Task: estimate the N12 result for the ordered PbS0.2Se0.8 (100) surface (I4/m) (9.6 Å thin film).
Answer: electron affinity 3.28 eV

Task: estimate the r2SCAN+D3(BJ) result for the RbNa2TaSe4 (100) surface (I-42m) (15.1 Å thin film).
Answer: electron affinity 3.82 eV

Q: What does r2SCAN+D3(BJ) give for an atomically thin sheet of Sc2Sb2Se3Te3 (Cm) (1 ML) (remark: doubtful)?
A: The electron affinity is 4.04 eV.

Q: What does r²SCAN give for the (100) surface of HfGeSe (P4/nmm) (7.4 Å film)?
A: The electron affinity is 4.50 eV.

Q: What does WC give for a (100)-oriented slab of Ba2OHI (around 12 Å in thickness, indices relative to the ordered structure's axes)?
A: The electron affinity is 0.86 eV.

Q: What does BEEF-vdW give for the Bi3SbTe6 (010) surface (P2_1/m) (8.6 Å thin film)?
A: The electron affinity is 4.21 eV.

Q: What does r2SCAN+D3(BJ) give for the SrYAgSTe2 (010) surface (Cmcm) (14.3 Å thin film)?
A: The electron affinity is 2.17 eV.

Q: What does HSE give for the Rb2PdCl3I (110) surface (Amm2) (6.2 Å thin film)?
A: The electron affinity is 3.40 eV.

Task: estimate the vdW-DF-cx result for the (11-20) surface of Cd4ZnS4Te (R3m) (4.1 Å film).
Answer: electron affinity 3.44 eV

Q: What does HSE12 give for the SrCuBi (11-20) surface (P6_3/mmc) (4.6 Å thin film)?
A: The electron affinity is 2.61 eV.

Task: estimate the SG4 result for the MgSn2As2 (11-20) surface (R-3m) (4.0 Å thin film).
Answer: electron affinity 4.30 eV

Task: estimate the r²SCAN result for the (110) surface of In3NP2 (Cmc21) (3.8 Å film).
Answer: electron affinity 3.43 eV

Q: What does r²SCAN give for the (11-20) surface of SrCaCu2P2 (P-3m1) (8.0 Å film)?
A: The electron affinity is 2.50 eV.

Task: estimate the LDA result for the Na2HgSe2 (110) surface (I4/mmm) (9.0 Å thin film).
Answer: electron affinity 4.03 eV

Q: What does BLYP give for the SrTcO3 (100) surface (C2/m) (18.2 Å thin film)?
A: The electron affinity is 2.89 eV.

Q: What does HSE give for the Li2AgAsS4 (100) surface (I-42m) (11.1 Å thin film)?
A: The electron affinity is 4.29 eV.

Q: What does r2SCAN+rVV10 give for the (110) surface of BeCdO2 (I-42d) (8.2 Å film)?
A: The electron affinity is 3.94 eV.

Q: What does HSEsol give for the Li2Ba2ThS5 (010) surface (C2/m) (8.4 Å thin film)?
A: The electron affinity is 2.32 eV.

Q: What does r2SCAN+rVV10+SOC give for the (010) surface of AgGaO2 (Pna21) (10.6 Å film)?
A: The electron affinity is 5.26 eV.

Task: estimate the GGA-PBEsol result for a (001)-oriented slab of Pb2RuBiO6 (~8 Å thick, indexed on the ordered crystal's axes, outermost Pb replaced by Sr).
Answer: electron affinity 2.90 eV

Q: What does GGA-PBEsol give for the Ge6SiC (11-20) surface (R3m) (7.6 Å thin film)?
A: The electron affinity is 4.60 eV.

Task: estimate the HSE12 result for neutral V_Se in a sheet of TeSe2 (supercell of 36 atoms) (remark: doubtful: the cells may differ in a second way, such as a distortion that only some of them made, so their differences needn't come from the stated change).
Answer: electron affinity 4.43 eV

Q: What does r²SCAN give for the MgCd3STe3 (11-20) surface (P3m1) (11.1 Å thin film)?
A: The electron affinity is 3.56 eV.

Task: estimate the r²SCAN result for the CoPTe (010) surface (Pca2_1) (11.6 Å thin film).
Answer: electron affinity 4.56 eV